Calculated properties

With r2SCAN+DMFT at 600 K with no U on the anions, we obtain for hexagonal titanium tin nitride (Ti3SnN2) (P6_3/mmc) (double counting: following, bands: r2scan, kelvin: 600, wavelength: 5000) a paramagnet's gap in DMFT's optics of 0.0 eV, a reflectance at 5000 nm by DMFT of 90 %, an absorption coefficient at 5000 nm by DMFT of 35.5 per μm, a weight of the conductivity under 0.5 eV by DMFT, as a share of the bands' of 98 %, a solar absorptance of a flat surface by DMFT of 36.7 % and a daylight transmittance of a metal's 10 nm film by DMFT of 29 %.

Calculations on rhombohedral copper iron oxide (CuFeO3) (R-3) (double counting: fixed, bands: pbesol, kelvin: 600, wavelength: 633) with PBEsol+DMFT at 600 K with no U on the anions and a fixed double counting (remark: as a metal, which may be false) yield a paramagnet's gap in DMFT's optics of 0.0 eV, a reflectance at 633 nm by DMFT of 50 %, an absorption coefficient at 633 nm by DMFT of 53.1 per μm, a weight of the conductivity under 0.5 eV by DMFT, as a share of the bands' of 94 %, a solar absorptance of a metal's flat surface by DMFT of 45 % and a daylight transmittance of a metal's 10 nm film by DMFT of 40 %.

Calculations on tetragonal lanthanum yttrium manganese silicide (LaYMn4Si4) (P4/mmm) (double counting: fixed, bands: r2scan, kelvin: 600, wavelength: 730) with r2SCAN+DMFT at 600 K with a fixed double counting yield a paramagnet's gap in DMFT's optics of 0.0 eV, a reflectance at 730 nm by DMFT of 51 %, an absorption coefficient at 730 nm by DMFT of 49.7 per μm, a weight of the conductivity under 0.5 eV by DMFT, as a share of the bands' of 59 %, a solar absorptance of a metal's flat surface by DMFT of 48 % and a daylight transmittance of a metal's 10 nm film by DMFT of 29 %.

Calculations on rhombohedral manganese cobalt silicide (MnCo3Si4) (R3) (double counting: fixed, bands: pbesol, kelvin: 600, wavelength: 5000) with PBEsol+DMFT at 600 K with a fixed double counting yield a paramagnet's gap in DMFT's optics of 0.0 eV, a reflectance at 5000 nm by DMFT of 75 %, an absorption coefficient at 5000 nm by DMFT of 19.1 per μm, a weight of the conductivity under 0.5 eV by DMFT, as a share of the bands' of 90 %, a solar absorptance of a metal's flat surface by DMFT of 53 % and a daylight transmittance of a metal's 10 nm film by DMFT of 28 %.